Computed values

ZnNiIrMo in No. 119 by SevenNet-l3i5 (machine-learned potential) => cell volume per atom 13.6 Å^3/atom
AlB4N5 in R3m, -0.5% biaxial strain in the (0001) plane by r²SCAN => cell volume per atom 6.7 Å^3/atom
NiV₅ in No. 65 by N12 => DOS within ~0.2 eV of E_F 1.286 states/eV per atom
VSi₂C₃ in No. 156 by HSE => cell volume per atom 10.7 Å^3/atom
CuRhRuNb in No. 47 by HSEsol => cell volume per atom 13.6 Å^3/atom
ZrSe2Br2 in C2/m, -1.2% biaxial strain in the (001) plane by HSE06+D3 => cell volume per atom 27.9 Å^3/atom
NiZnMg₂ in No. 123 by r²SCAN => ρ 4.690 g/cm³, average distance from each atom to its closest neighbor 2.710 Å, unit-cell edge length a 4.339 Å, c 3.248 Å, mean bond length between the Zn site and its 14 nearest neighbours 2.889 Å
InRh₂Fe in No. 123, pressure: 6 GPa by SevenNet-l3i5 (machine-learned potential) (remark: doubtful: it relaxed to a cell whose proportions differ from the given one's by over 8%) => minimum optical phonon frequency ω_min at the Γ point (imaginary modes negative) 60.21 cm-1
cobalt cyanamide (CoCN₂) in No. 166 by HSE (remark: doubtful: a missing or small moment may come from starting with too little spin, or none) => DOS within ~0.4 eV of E_F 0.332 states/eV per atom
ordered Cs₀.₅K₀.₅Br₀.₅I₀.₅ in No. 160, -1% axial strain in the [0001] direction by GGA-PBEsol => elastic strain energy 0.133 meV/atom, uniaxial stress (+ tensile, − compressive) -0.094 GPa
Li2HgGeS2Te2 in C2 by optPBE-vdW => cell volume per atom 26.5 Å^3/atom
Al₆GaSb₇ in No. 160 by M06-2X => computed min. direct gap 3.543 eV